Calculated properties

compound	case	method	remark	result
rutile TiO2	Ag substituting for Ti, spin state with total moment 1 μB for defect charge -2 and 0 μB for defect charge -3	r2SCAN	depends on the cell's size; such barriers missed their lab check, and real ones can be far lower	ΔEb for electron capture, q = -2 (classical, from potential energy curves along the configuration coordinate) 0.08 eV; Marcus barrier for electron capture in charge state -2 0.07 eV
baddeleyite-type HfO2	Ta interstitial defect, spin state with total moment 1 μB for defect charge +4 and 0 μB for defect charge +3	r2SCAN	the spin is unsure; such barriers missed their lab check, and real ones can be far lower	ΔEb for electron capture, q = +4 (classical, from potential energy curves along the configuration coordinate) 0.93 eV; Marcus barrier for electron capture in charge state +4 0.76 eV